DFT results

At the DFT (r2SCAN) level, O7 P2 Th1 (R-3) shows a net magnetic moment μ of 0.0 Bohr magnetons per atom. At the DFT (r2SCAN) level, B4 Bi2 Zr3 (P-6m2) shows a net magnetic moment μ of 0.0 Bohr magnetons per atom. At the hybrid DFT (HSE06) level, Ruddlesden–Popper KLaTiO4 shows a ΔH_f of -3.1 eV atom⁻¹. At the DFT (r2SCAN) level, Mo3 Re2 W3 Zr4(11-23) (R-3m) shows a surface energy σ of 3.1 J m-2. According to the study of adsorption in HSE06 (starting from r2SCAN+rVV10's structures), cubic CuIr2S4(100) has an E_ads(H) from HSE06 of -1.11 eV. At the DFT (r2SCAN) level, C10 Ga3 Hg1 Sn1 Ta14 (P3m1) shows a G-modulus of 127 GPa and a Young's modulus E of 320 GPa. At the DFT (r2SCAN) level, AgIO4 (I41/a) shows a net magnetic moment μ of 0.0 Bohr magnetons per atom. According to r2SCAN+rVV10, harmonic, Ba3 Hg1 Te3 (P4/nmm) has a r2SCAN wavenumber of the lowest Γ-point optical phonon (negative when imaginary) of 15 cm⁻¹, a highest Γ-point phonon frequency without LO-TO splitting (r2SCAN) of 128 cm⁻¹, a lowest wavenumber of the cell-doubling phonons calculated with r2SCAN (negative if imaginary) of 7 cm⁻¹, a wavenumber of the largest imaginary mode at the r²SCAN level (written as negative, 0 if absent) of 0 cm⁻¹, a highest frequency in the r²SCAN phonon dispersion of 139 cm⁻¹ and an average phonon frequency (r2SCAN) of 74 cm⁻¹. At the DFT (r2SCAN) level, Co2NbAl (I4/mmm) shows a mean atomic volume of 13 Å³ per atom. According to DFT (r2SCAN), Br1 N3 Sb12 Sc1 Zr19 (P312) has a K_0 of 108 GPa. According to DFT (r2SCAN), Al1 Cd1 Na1 Se5 Zn2 (P2_12_12_1) has a mean atomic volume of 24 Å³ per atom. At the DFT (r2SCAN) level, ilmenite-type NaNbO3 shows a ρ of 4.25 g/cc, a signed distance to the hull of all other phases (positive above) of -49 meV per atom and an energy of cohesion of 5.95 eV atom⁻¹. In experiments on NaNbO3 (orthorhombic, Pbcm), the density is 4.55 g/cm³. At the DFT (r2SCAN) level, Ca5 Mo6 O30 Zn7 (P-1) shows a G-modulus of 19 GPa and a Young's modulus E of 49 GPa. At the DFT (r2SCAN) level, C1 Ti3 (Immm) shows a meta-GGA (r2SCAN) adsorption energy for *F of -3.00 eV. According to DFT (r2SCAN), Pd2AuTl (P4/mmm) has a mean atomic volume of 17 Å³ per atom. At the DFT (r2SCAN) level, Ga1 Mo6 N2 Zn3 (R32) shows a mean atomic volume of 13 Å³ per atom.